{"formula": "amorphous InGaZnO4 (a-InGaZnO4)", "case": "In atom (with a share of the trapped electrons; neighbours O at 2.11, 2.15 and 2.18 Å; nearest metal In at 2.84 Å; 1.31 Å from the defect) at an O vacancy (charge 0; the missing O was bonded to 3 In and 1 Zn; nearest metals In at 1.3 Å, In at 2.1 Å, Zn at 2.2 Å, In at 2.9 Å and Ga at 3.0 Å)", "xc": "HSE06 ΔSCF on r2SCAN geometries", "remark": "not checked against measurements; a learned potential made the glass", "In 3d chemical shift in binding energy, referenced to the average of all In sites in the defect-free film [eV]": 0.00}